First-principles data

compound	space group	case	method	result
SnGeS2	Pmc21, No. 26	on the lattice of SnGeSe2	r2SCAN	theoretical E_g 1.67 eV
SiGe	Imm2	-0.5% biaxial strain in the (001) plane	PET-OMat-S (machine-learned potential)	mean atomic volume 23.0 Å3/atom